When B substituting for N (site 2 of 2) in AgC4N3 (space group Ima2) (16.7% B) is calculated with HSE06+D3(BJ) (remark: doubtful), the calculated widest gap near the Fermi level is 2.143 eV. We ran HISS on P-site As (site 1 of 2) in SrV2P4O14 (space group P-1) (1 in 8) (remark: doubtful) and found that its calculated widest gap near the Fermi level is 4.669 eV. When Sr-site La in sodium strontium oxide Na2SrO2 (space group P-3m1) (1 in 6) is calculated with HSE06, the calculated widest gap near the Fermi level is 3.482 eV and the calculated gap between filled and empty levels is 0.000 eV. We ran HSE06 on the magnesium niobium oxide MgNb4O10 (space group P1) and found that its calculated widest gap near the Fermi level is 2.689 eV and its calculated gap between filled and empty levels is 1.282 eV. When Hg substituting for Ga (site 2 of 3) in Ga3AlP2Sb2 (space group Pmm2) (4.17% Hg) is calculated with r²SCAN, the calculated widest gap near the Fermi level is 0.424 eV and the calculated gap between filled and empty levels is 0.000 eV. When a 2D form of Ga4TeSeS2 is calculated with r²SCAN, the calculated widest gap near the Fermi level is 1.956 eV and the calculated gap between filled and empty levels is 1.956 eV. When Sn substituting for Al in AgZn2AlS4 (space group I-42m) (1 in 4) is calculated with GGA-PBEsol, the calculated widest gap near the Fermi level is 1.083 eV and the calculated gap between filled and empty levels is 0.000 eV. When Na-site Pb (site 2 of 2) in sodium bismuth indium selenide Na2BiInSe4 (space group P2/m) (12.5% Pb) is calculated with GGA-PBEsol, the calculated widest gap near the Fermi level is 0.477 eV and the calculated gap between filled and empty levels is 0.000 eV. When Gd-site Na in hexagonal Gd2O3 (25% Na) is calculated with DD-r2SCANH, the calculated widest gap near the Fermi level is 3.273 eV, the net spin moment of the cell is 19 μB and the largest spin moment on one atom is 6.947 μB. Experimentally, undoped Gd2O3 (Ia-3) has a band gap of 5.3 eV (approximate). We ran r2SCAN+rVV10 on Pt substituting for Al in AlSb (space group F-43m) (1 in 27) (remark: doubtful: the moment doesn't fit the electron count, so bands are partly filled on this k-mesh) and found that its calculated widest gap near the Fermi level is 0.693 eV and its calculated gap between filled and empty levels is 0.000 eV. Experimentally, undoped AlSb (zincblende, F-43m) has a band gap of 1.6 eV (0 K). We ran r2SCAN+D4 on O-site S (6-fold site) in K3NO3 (space group I4cm) (1 in 12) and found that its calculated widest gap near the Fermi level is 2.080 eV and its calculated gap between filled and empty levels is 0.512 eV. We ran DD-RSH-CAM on S-site As (site 1 of 2) in GaSH (space group P1) (1 in 8) and found that its calculated widest gap near the Fermi level is 1.669 eV, its calculated gap between filled and empty levels is 1.341 eV, its net spin moment of the cell is 1 μB and its largest spin moment on one atom is 0.286 μB.